Calculated properties

When the gas-phase dissociation Mg(NH2)(NEtMe) → Mg(NEtMe) + NH2 is calculated with r2SCAN-D4//ωB97X-D3(BJ) (remark: not checked against measurements), the bond dissociation energy at 0 K is 3.35 eV.
We ran r2SCAN-D4//ωB97X-D3(BJ) on GeBrI₂ → GeI₂ + Br (gas phase) (remark: not checked against measurements) and found that its bond dissociation energy at 0 K is 1.87 eV.
When the gas-phase dissociation Ta(OMe) → Ta + OCH3 is calculated with PBE0-D3(BJ)//ωB97X-D3(BJ) (remark: not checked against measurements; includes a large, rough spin-orbit shift; an atom's spin-orbit lowering may be too small), the bond dissociation energy at 0 K is 4.26 eV.
When the gas-phase dissociation ZrCl3(SMe) → ZrCl3 + SMe is calculated with r2SCAN-D4//ωB97X-D3(BJ) (remark: not checked against measurements), the bond dissociation energy at 0 K is 3.54 eV.
We ran r2SCAN-D4//ωB97X-D3(BJ) on the gas-phase dissociation SiMe2(NH2)2 → SiMe2(NH2) + NH2 (remark: not checked against measurements) and found that its bond dissociation energy at 0 K is 4.37 eV.
When the gas-phase dissociation GaMe3(C2H4) → GaMe3 + C2H4 is calculated with PBE0-D3(BJ)//ωB97X-D3(BJ) (remark: not checked against measurements), the bond dissociation energy at 0 K is 0.22 eV.
When the gas-phase dissociation Ti(NMe2)2(OH) → Ti(NMe2)2 + OH is calculated with B2GP-PLYP-D3(BJ)//ωB97X-D3(BJ) (remark: not checked against measurements), the bond dissociation energy at 0 K is 5.31 eV.
We ran ωB97M-V//ωB97X-D3(BJ) on RhCl₂(OH) → RhCl(OH) + Cl (gas phase) (remark: not checked against measurements; a ground state's spin is unsure) and found that its bond dissociation energy at 0 K is 2.24 eV.
We ran ωB97M-V//ωB97X-D3(BJ) on the gas-phase dissociation SiH3(nPr) → SiH2(nPr) + H (remark: not checked against measurements) and found that its bond dissociation energy at 0 K is 3.96 eV.
When the gas-phase dissociation BHI → BI + H is calculated with r2SCAN-D4//ωB97X-D3(BJ) (remark: not checked against measurements), the bond dissociation energy at 0 K is 3.18 eV.
We ran ωB97M-V//ωB97X-D3(BJ) on the gas-phase dissociation SeMe(NCO) → SeMe + NCO (remark: not checked against measurements) and found that its bond dissociation energy at 0 K is 2.56 eV.
When NbO₂Br → NbO₂ + Br (gas phase) is calculated with ωB97M-V//ωB97X-D3(BJ) (remark: not checked against measurements), the bond dissociation energy at 0 K is 4.08 eV.